DFT results

PBE0-D3(BJ) predicts that the gas-phase reaction SnMe3(O2CH) → SnHMe3 + CO2 (remark: not checked against measurements) has a ΔrH(298 K) of 50.8 kJ/mol and a reaction entropy at 298 K and 1 bar of 133 J/(mol K).
PW6B95-D3(BJ)//ωB97X-D3(BJ) gives the silyl-transfer reaction Pt(CH2CHCH2)2 + SiH4 → Pt(CH2CHCH2)(SiH3) + CH3CHCH2 in the gas phase (remark: not checked against measurements) a reaction enthalpy ΔH_r (298 K) of 50.8 kJ/mol.
r2SCAN-D4//ωB97X-D3(BJ) predicts that the gas-phase reaction Hf(CH3O)3Cp + cyclo[OSiH2OSiH2OSiH2] → Hf(OSiH2OSiH2OSiH2OCH3)(CH3O)2Cp (second reactant: a molecular model of a siloxane ring of three Si; surface modeled: silica) (remark: not checked against measurements; the new group bends back onto the metal, which a surface may not allow; a species has a lower, rearranged form; the bond is only partly broken in the product) has a reaction enthalpy ΔH_r (298 K) of -54.6 kJ/mol.
r2SCAN+rVV10//PBE0-D3(BJ) gives the gas-phase reaction Ir(EtCp)(CO)2 → Ir(CO)2 + EtCp (remark: not checked against measurements; spin-orbit coupling is treated only roughly) a heat of reaction, ΔH, at 298 K of 387.1 kJ/mol.
ωB97M-V//PBE0-D3(BJ) in PySCF predicts that the gas-phase reaction NbI3 → NbI2 + I (remark: not checked against measurements) has a heat of reaction, ΔH, at 298 K of 266.9 kJ/mol.
ωB97M-V//ωB97X-D3(BJ) predicts that the silyl-transfer reaction Al(CH3)3 + SiH2Cl2 → Al(SiHCl2)(CH3)2 + CH4 in the gas phase (remark: not checked against measurements) has a reaction enthalpy ΔH_r (298 K) of -1.8 kJ/mol, a ΔG of reaction at 100 °C and 1 bar of -0.2 kJ/mol, a ΔG of reaction at 200 °C and 1 bar of 1.0 kJ/mol, a ΔG of reaction at 300 °C and 1 bar of 2.4 kJ/mol and a ΔG of reaction at 400 °C and 1 bar of 4.0 kJ/mol.
PBE0-D3(BJ) predicts that the gas-phase reaction Al(CH3CH(CH2)CH3)Cl2 → Al(CH3CH(CH2)CH3)Cl + Cl (remark: not checked against measurements) has a heat of reaction, ΔH, at 298 K of 482.2 kJ/mol and a reaction entropy at 298 K and 1 bar of 129 J/(mol K).
r2SCAN-D4//ωB97X-D3(BJ) gives the gas-phase reaction MoOF4 + C6H5OH → Mo(OC6H5)(OH)F4 (second reactant: a molecular model of a phenolic hydroxyl; surface modeled: an oxidised carbon mask, or a resist) (remark: not checked against measurements) a reaction enthalpy ΔH_r (298 K) of -12.3 kJ/mol.